Computed values

compound	symmetry	theory	remark	calculated band gap [eV]
Mn4Ca2N2AsP	Amm2	PBEsol+DMFT	not the ground state	0.00
TiVCN	I41md	HSE06	-	0.00